According to HSE06, HfSnGe2O8 (space group Imm2) has a theoretical band gap of 3.5 eV. At the HSE06 level, YAgS2 (space group P-3m1) (on the lattice of YAgSe2) shows a theoretical band gap of 2.8 eV. According to DSH, Cu2PbSiSe2Te2 (space group C2) has a theoretical band gap of 1.7 eV. At the HSE06 level, GaHg2Y3 (space group P4/mmm) (constrained to the Y3Au2Ga lattice) shows a theoretical band gap of 0.0 eV. At the mBEEF level, Li2Rb2TeSe (space group Imma) (uniaxially strained by -1% along [001]) shows a theoretical band gap of 3.2 eV. At the HISS+SOC level, ZnZrMg (space group P4/nmm) shows a theoretical band gap of 0.0 eV. According to BEEF-vdW, Sr2ZnCdO2Se2 (space group Cm) (on the lattice of Sr2ZnCdO2Te2) has a theoretical band gap of 1.4 eV. At the HSE06 level, Al5GaP5As (space group Cm) (biaxially strained by -2% in the (001) plane) shows a theoretical band gap of 1.9 eV. According to r2SCAN+D3(BJ), AlAsSiSe (space group P3m1) has a theoretical band gap of 1.2 eV. At the DD-RSH-CAM level, AlCdCrF6 (space group P312) (constrained to the CrCdInF6 lattice) shows a theoretical band gap of 6.2 eV. According to r²SCAN, AgAsCO (space group P21/m) has a theoretical band gap of 1.5 eV. According to ωB97X, Cd3BeSeTe3 (space group Pmm2) has a theoretical band gap of 5.8 eV. According to r²SCAN, Al5P3As2 (space group R3m) (biaxially strained by +1.2% in the (0001) plane) has a theoretical band gap of 1.8 eV. At the HSE12s level, Cr4W3Nb2 (space group P-3m1) shows a theoretical band gap of 0.0 eV. At the PBEsol level, InLiF4 (space group Cmmm) shows a theoretical band gap of 4.4 eV. At the PBEsol level, Ti3Ru (space group Immm) (-2% biaxial strain in the (001) plane) shows a theoretical band gap of 0.0 eV.